{"formula": "Na2LiSb", "sg": "P63/mmc, #194", "case": "(10-10)-oriented surface", "xc": "r²SCAN+rVV10", "E_surf [J/m²]": 0.41}
{"formula": "B5CN4", "sg": "Pmma, #51", "case": "(010)-oriented surface", "xc": "GGA-PBEsol", "E_surf [J/m²]": 3.00}
{"formula": "V48Ga15BC15N", "sg": "P1, #1", "case": "(10-1)-oriented surface", "xc": "r²SCAN", "E_surf [J/m²]": 2.26}
{"formula": "Sc2Ir3Ga", "sg": "Cmmm, #65", "case": "(100)-oriented surface", "xc": "r²SCAN", "E_surf [J/m²]": 2.04}
{"formula": "Nb2CI2", "sg": "P-3m1, #164", "case": "(0001)-oriented surface", "xc": "r²SCAN+D4", "E_surf [J/m²]": 0.13}
{"formula": "sodium bismuth disulfide", "sg": "C2/c, #15", "case": "(11-1)-oriented surface", "xc": "r²SCAN", "E_surf [J/m²]": 0.28}
{"formula": "Ba3Ta2O8", "sg": "R-3m, #166", "case": "(11-23)-oriented surface", "xc": "r²SCAN", "E_surf [J/m²]": 0.64}
{"formula": "La4Ga6O15", "sg": "Ima2, #46", "case": "(100)-oriented surface", "xc": "r²SCAN", "E_surf [J/m²]": 1.26}
{"formula": "Zn5In2Sn5N12", "sg": "Pc, #7", "case": "(230)-oriented surface", "xc": "r²SCAN+rVV10", "remark": "may be polar", "E_surf [J/m²]": 1.75}
{"formula": "NiCo3Sn6Te6", "sg": "P1, #1", "case": "(100)-oriented surface", "xc": "r²SCAN", "E_surf [J/m²]": 0.57}
{"formula": "LaCoSn2", "sg": "Cmcm, #63", "case": "(001)-oriented surface", "xc": "r²SCAN", "E_surf [J/m²]": 0.89}
{"formula": "Ag2HgSnTe2S2", "sg": "C2", "case": "(001) surface", "xc": "r²SCAN+rVV10", "E_surf [J/m²]": 0.38}
{"formula": "RhSiAsP", "sg": "P21, #4", "case": "(010)-oriented surface", "xc": "r²SCAN", "remark": "may be polar", "E_surf [J/m²]": 1.19}
{"formula": "β-tellurium(VI) oxide", "case": "(01-12)-oriented surface", "xc": "r²SCAN", "E_surf [J/m²]": 1.45}
{"formula": "Sc8Mg4Hf4As15Te", "sg": "P4mm, #99", "case": "(110)-oriented surface", "xc": "r²SCAN", "E_surf [J/m²]": 0.66}
{"formula": "InSi23", "sg": "Pm-3n, #223", "case": "(210)-oriented surface", "xc": "r²SCAN", "E_surf [J/m²]": 1.08}